Within HSE06@PBE, a free-standing 2D crystal of GaSbBr6 (strained +6% along both in-plane axes) is found to have a calculated band gap of 3.05 eV.

Ag2AlGaSe4 (I-4) was studied in PBE0@PBE, where its calculated band gap equals 2.30 eV.